crystal	space group	functional	result
ZrTi₂O₆	P1	DFT (r2SCAN)	static permittivity 53.9
YScS2	R-3m	r²SCAN with the coupling to phonons	Sommerfeld coefficient γ in r2SCAN 8.16 mJ/(mol K²)
HfZnAl₂	P4/mmm	r²SCAN+rVV10	volume 16.2 Å³/atom
Sc₇V₉O₂₄	P1	HSE06, on the structure from r²SCAN+U, of the electrons alone, at long wavelengths	birefringence 0.030; refractive index 2.120